First-principles data

Formula  Space group  System  Functional  Atomic volume [Å^3/atom]
monoclinic WTaC  Cm, #8  -  HSE06 hybrid DFT  13
rhombohedral Cd3MgS4  R3m, #160  -4.5% biaxial strain in the (10-10) plane  PET-OMAD-S (machine-learned potential)  23
rhombohedral LiGeAs  R-3m, #166  -  r²SCAN+rVV10  19
monoclinic ZnCd3Se3Te  Cm, #8  +1.5% uniaxial strain along [100]  DFT (PBEsol)  28
ScZr2MgN  P4/mmm  -  HSE06 hybrid DFT  18
orthorhombic Ga3InAs2P2  Amm2, #38  -  AM05  23
trigonal AlGa2P3  P3m1, #156  +1% biaxial strain in the (0001) plane  GFN1-xTB (tight binding)  22
Sc4As3Te  Cmmm  -  PET-MAD-S 1.6 (machine-learned potential)  22